{"compound": "CaCu₄Rh", "space_group": "F-43m", "system": "at the lattice parameters of CaAgCu₄", "method": "WC", "density of states within about 0.2 eV of the Fermi level [states/eV per atom]": 0.426}
{"compound": "Ge₂Rh", "space_group": "I4/mcm", "method": "optB88-vdW", "density of states within about 0.2 eV of the Fermi level [states/eV per atom]": 0.452, "shear modulus (Hill average) [GPa]": 45.85, "Young's modulus (Hill average) [GPa]": 121.9, "elastic constant C11 [GPa]": 217.9, "elastic constant C12 [GPa]": 67.63, "elastic constant C13 [GPa]": 70.10}
{"compound": "Heusler HfRu₂Sn", "space_group": "Fm-3m", "method": "PBEsol", "density of states within about 0.2 eV of the Fermi level [states/eV per atom]": 0.114}
{"compound": "ordered Zr₀.₅Ti₀.₅Te₂", "space_group": "P2/m", "method": "LDA+SOC", "remark": "doubtful", "density of states within about 0.2 eV of the Fermi level [states/eV per atom]": 0.429}
{"compound": "LaRhNiZn", "space_group": "R3m", "method": "HSE06", "density of states within about 0.2 eV of the Fermi level [states/eV per atom]": 0.450, "mean Fermi velocity [10⁵ m/s]": 5.269}
{"compound": "ordered RhZn₂Ge₀.₅Si₀.₅", "space_group": "P-6m2", "method": "HSE06", "density of states within about 0.2 eV of the Fermi level [states/eV per atom]": 0.159}
{"compound": "ZrRh2Ga", "space_group": "I4/mmm", "method": "r2SCAN", "density of states within about 0.2 eV of the Fermi level [states/eV per atom]": 0.267, "mean Fermi velocity [10⁵ m/s]": 6.995, "Drude plasma energy (along c) [eV]": 7.897, "resistivity times mean free path, ρλ (mean over directions) [10⁻¹⁶ Ω m²]": 15.69, "resistivity times mean free path, ρλ (along c) [10⁻¹⁶ Ω m²]": 5.861}
{"compound": "CaHgNi₄", "space_group": "F-43m", "method": "LDA", "density of states within about 0.2 eV of the Fermi level [states/eV per atom]": 1.261, "largest spin moment on one atom [μB]": 0.000, "spin polarisation near the Fermi level [%]": -10.28}
{"compound": "CuLaLuNi", "space_group": "Amm2", "method": "v2-sregTM", "density of states within about 0.2 eV of the Fermi level [states/eV per atom]": 0.798, "mean Fermi velocity [10⁵ m/s]": 3.239}
{"compound": "V4SiSnC2", "space_group": "P-6m2", "method": "r2SCAN+SOC", "density of states within about 0.2 eV of the Fermi level [states/eV per atom]": 0.682}
{"compound": "B₂La₂NiPdRh₄", "space_group": "I4/mmm", "method": "HSE06", "density of states within about 0.2 eV of the Fermi level [states/eV per atom]": 0.117}
{"compound": "CoAu2CuSn2", "space_group": "Immm", "system": "-0.75% uniaxial strain along [100]", "method": "AM05", "remark": "not the ground state", "density of states within about 0.2 eV of the Fermi level [states/eV per atom]": 0.635, "spin polarisation near the Fermi level [%]": -32.97, "largest spin moment on one atom [μB]": 0.830}
{"compound": "GeZr₂", "space_group": "P4/nmm", "method": "HSE06", "density of states within about 0.2 eV of the Fermi level [states/eV per atom]": 0.527}
{"compound": "ScSnTe", "space_group": "P4/nmm", "system": "+0.5% (001) biaxial strain", "method": "r2SCAN", "density of states within about 0.2 eV of the Fermi level [states/eV per atom]": 0.465, "energy relative to the unstrained cell [meV/atom]": 0.679, "mean in-plane stress, positive in tension [GPa]": 0.773}
{"compound": "RuTi₂Zr₂", "space_group": "R-3m", "method": "LDA", "density of states within about 0.2 eV of the Fermi level [states/eV per atom]": 0.831}
{"compound": "Ni3Ag2Bi", "space_group": "P-6m2", "system": "on the lattice of Ni3In2Bi", "method": "HSE06", "density of states within about 0.2 eV of the Fermi level [states/eV per atom]": 0.497}
{"compound": "AlCaF₆", "space_group": "Fm-3m", "system": "+0.75% [111] uniaxial strain", "method": "vdW-DF3-opt1", "density of states within about 0.2 eV of the Fermi level [states/eV per atom]": 1.359, "energy relative to the unstrained cell [meV/atom]": 0.055, "uniaxial stress, positive in tension [GPa]": 0.138}
{"compound": "FeIr₂Rh", "space_group": "I-4m2", "system": "P = 4 GPa", "method": "r2SCAN+rVV10", "density of states within about 0.2 eV of the Fermi level [states/eV per atom]": 0.692, "mean Fermi velocity [10⁵ m/s]": 4.084, "spin polarisation near the Fermi level [%]": 8.72, "largest spin moment on one atom [μB]": 3.211}
{"compound": "Lu₂Ni₃Ru", "space_group": "R-3m", "system": "-2.4% (10-10) biaxial strain", "method": "PBEsol", "density of states within about 0.2 eV of the Fermi level [states/eV per atom]": 0.909, "energy relative to the unstrained cell [meV/atom]": 13.51, "mean in-plane stress, positive in tension [GPa]": -6.470}
{"compound": "AgMo₃", "space_group": "Pm-3n", "method": "r2SCAN", "density of states within about 0.2 eV of the Fermi level [states/eV per atom]": 0.693}
{"compound": "In3AlAs3Bi", "space_group": "R3m", "method": "r2SCAN", "density of states within about 0.2 eV of the Fermi level [states/eV per atom]": 0.056}
{"compound": "YZr2N3", "space_group": "P-3m1", "method": "PBEsol", "density of states within about 0.2 eV of the Fermi level [states/eV per atom]": 0.266, "shear modulus (Hill average) [GPa]": 157.1, "Young's modulus (Hill average) [GPa]": 385.5, "elastic constant C11 [GPa]": 432.9, "elastic constant C12 [GPa]": 124.5, "elastic constant C13 [GPa]": 145.2}
{"compound": "ordered Mn₂FeGe₀.₅Si₀.₅", "space_group": "P-4m2", "system": "P = 8 GPa", "method": "PBEsol", "remark": "doubtful", "density of states within about 0.2 eV of the Fermi level [states/eV per atom]": 0.376, "spin polarisation near the Fermi level [%]": 60.39, "largest spin moment on one atom [μB]": 2.262}
{"compound": "In3BN2P2", "space_group": "P-4m2", "method": "HSE06", "density of states within about 0.2 eV of the Fermi level [states/eV per atom]": 0.060}
{"compound": "ZnHfBi", "space_group": "P4/nmm", "method": "LDA", "density of states within about 0.2 eV of the Fermi level [states/eV per atom]": 0.444}
{"compound": "V3CuN", "space_group": "Pm-3m", "system": "on the lattice of Co3CuN", "method": "HSE06", "density of states within about 0.2 eV of the Fermi level [states/eV per atom]": 0.555}
{"compound": "L12 CrNi₃", "space_group": "Pm-3m", "method": "PBEsol", "density of states within about 0.2 eV of the Fermi level [states/eV per atom]": 1.112, "mean Fermi velocity [10⁵ m/s]": 2.095, "spin polarisation near the Fermi level [%]": 79.56, "largest spin moment on one atom [μB]": 2.015}
{"compound": "TaHfS3Se", "space_group": "P3m1", "method": "rVV10", "density of states within about 0.2 eV of the Fermi level [states/eV per atom]": 0.435, "shear modulus (Hill average) [GPa]": 26.85, "Young's modulus (Hill average) [GPa]": 66.36, "elastic constant C11 [GPa]": 135.4, "elastic constant C12 [GPa]": 29.25, "elastic constant C13 [GPa]": 12.36}
{"compound": "platinum digermanide (PtGe₂)", "space_group": "Pnnm", "method": "HSE06", "density of states within about 0.2 eV of the Fermi level [states/eV per atom]": 0.322}
{"compound": "AgLu₂Mg", "space_group": "Fm-3m", "method": "r2SCAN", "density of states within about 0.2 eV of the Fermi level [states/eV per atom]": 0.690, "mean Fermi velocity [10⁵ m/s]": 4.847, "Drude plasma energy (mean over directions) [eV]": 4.783, "resistivity times mean free path, ρλ (mean over directions) [10⁻¹⁶ Ω m²]": 11.68}
{"compound": "Ti3RhNi2", "space_group": "P4/mmm", "method": "r2SCAN+rVV10", "density of states within about 0.2 eV of the Fermi level [states/eV per atom]": 1.158}
{"compound": "IrAgCuAl", "space_group": "F-43m", "system": "on the lattice of IrPdCuAl", "method": "r2SCAN+SOC", "density of states within about 0.2 eV of the Fermi level [states/eV per atom]": 0.323}